DFT results

## Ge4 S2 Se1 Te1 (space group #6), +2% equibiaxial strain in (001)
rev-vdW-DF2 results
energy relative to the unstrained cell: 4.592 meV/atom
mean in-plane stress, positive in tension: 1.489 GPa

## Fe1 S6 Ta3 (space group #182), -1.5% [0001] uniaxial strain
r2SCAN results
computed band gap: 0.00 eV
observed: unstrained Fe1 S6 Ta3 (P6322): band gap 0 eV (metallic, no gap)